Formula	Symmetry	Case	Method	Remark	Result	observed
Al2NiCo	No. 225	at the lattice parameters of NiAgAl2	HSE	-	magnetic moment 0.41 μB per atom	-
Co2Sc	No. 227	-	GGA-PBEsol	-	elastic constant C44 70.15 GPa; largest spin moment on one atom 0.842 μB; Poisson's ratio (Hill average) 0.227; longitudinal speed of sound in a polycrystal 5.012 km/s; transverse speed of sound in a polycrystal 2.979 km/s; elastic Debye temperature 418.1 K	Debye temperature 457 K (MgCu2 type, calorimetric, extrapolated to 0 K)
Al2Ba2O5	No. 123	at the lattice parameters of Ba2Sc2O5	LDA	doubtful	hole mass (harmonic mean over directions) 0.997 m_e	-
Y5C	No. 166	[1-100] axis strained by +2.4%, remaining dimensions unchanged	GGA-PBEsol	-	density of states within about 0.2 eV of the Fermi level 1.122 states/eV per atom; energy relative to the unstrained cell 4.514 meV/atom; uniaxial stress, positive in tension 2.405 GPa	-
MgAl2TiO6	P-3m1	-	HSE	-	theoretical band gap 1.23 eV	-
CsLaPbF6	P321	P3 order with 40% unlike pairs	TASK	-	electron effective mass 1.03 electron masses	-
Heusler InCo2Fe	No. 225	-	WC	-	theoretical band gap 0.00 eV	-
BaKP	No. 216	(110) biaxial strain, ε = +1.2%	r²SCAN	-	energy relative to the unstrained cell 1.286 meV/atom; mean in-plane stress, positive in tension 0.517 GPa	-
ordered Pb2CdTe0.5S0.5Se2	No. 5	(100) biaxial strain, ε = -0.8%	EV93	-	theoretical smallest direct gap 0.849 eV	-
PbSbSe2I	C2/m	at 1.5 GPa	GGA-PBEsol	-	hole mass (harmonic mean over directions) 0.465 m_e	-
ZrTa2Fe3	P4/mmm	+1.2% biaxial strain in the (001) plane	rev-vdW-DF2+SOC	-	theoretical band gap 0.00 eV	-
LaPbN	No. 129	-	SG4	-	density of states within about 0.2 eV of the Fermi level 0.715 states/eV per atom; elastic constant C11 37.35 GPa; elastic constant C12 59.10 GPa; elastic constant C13 27.83 GPa; elastic constant C33 37.34 GPa; elastic constant C44 6.75 GPa	-
Y4SSe5	C2/m	-	HSE	-	theoretical smallest direct gap 1.115 eV	-
MgB4	No. 62	-	r²SCAN	-	electron effective mass 0.44 electron masses	-
ordered Hf0.8Zr0.2Fe	No. 123	-	GGA-PBEsol	-	bulk modulus 185 GPa	-
Sr6In2O	Fm-3m	+0.5% uniaxial strain along [111]	HSE	-	theoretical band gap 0.00 eV	-